Computed values

ωB97X-D3(BJ) run on gaseous NbPhF4⁺, doublet, cation of: tetrafluoro(phenyl)niobium finished: largest F-Nb-F angle = 162 degrees